DFT results

* C adlayer on the mixed Al/Rh-terminated RhAl(110) surface, in-plane cell area 1.01 nm²: RPBE//rev-vdW-DF2 (remark: not checked against measurements; the surface itself rearranges; at best metastable in rev-vdW-DF2) mean formation energy per adsorbate (7.9 per nm², against CH4(g) and H2(g)) 3.65 eV, mean formation energy per adsorbate (10.9 per nm², against CH4(g) and H2(g)) 3.86 eV, mean formation energy per adsorbate (11.9 per nm², against CH4(g) and H2(g)) 3.95 eV
* amorphous In-Ga-Zn-O (In:Ga:Zn = 1:1:2), H atom (neighbours Zn at 1.72 Å (which has 4 O), In at 1.85 Å (4 O); nearest O at 2.42 and 2.56 Å) at interstitial H (charge 0; as H on metal; nearest metals Zn at 1.7 Å, In at 1.8 Å, Zn at 2.7 Å, Ga at 3.3 Å and In at 3.4 Å): HSE06 on r2SCAN geometries (remark: a learned potential made the glass; the structure isn't a minimum in HSE06; this form is never the stable one in HSE06) isotropic ¹H hyperfine coupling 341 MHz, principal ¹H hyperfine value (smallest in size) 338 MHz, principal ¹H hyperfine value (middle in size) 341 MHz, principal ¹H hyperfine value (largest in size) 343 MHz